{"formula": "Cs2LiSbIBr5", "sg": "Cm", "xc": "PBE", "formation energy [eV atom⁻¹]": -1.3}
{"formula": "In₄GaYN₆", "sg": "P3̄m1", "xc": "PET-OMAD-S+D3(BJ) (machine-learned potential)", "formation energy [eV atom⁻¹]": -0.3}
{"formula": "Ru₃FeNi₄", "sg": "R3̄m", "xc": "SevenNet-l3i5 (machine-learned potential)", "formation energy [eV atom⁻¹]": 0.1}
{"formula": "FeSe", "sg": "P4/nmm", "case": "sheet, 1 layer", "xc": "PET-OMat-S (machine-learned potential)", "remark": "doubtful: it includes the strain energy of another functional's geometry", "formation energy [eV atom⁻¹]": -0.3}